Calculated properties

According to PBEsol, the (100) surface of NaAlGe in P4/nmm (10.5 Å film) (remark: doubtful: it includes the strain energy of another functional's geometry) has a surface formation energy of 0.64 J/m^2.
According to PBE+D3, a neutral Na vacancy (site 1 of 2) in Na3Ag2Cl5 in Immm (30-atom cell) has a theoretical widest DOS gap near the Fermi level EF of 2.414 eV and a theoretical energy separation between the highest filled and lowest empty states of 0.000 eV.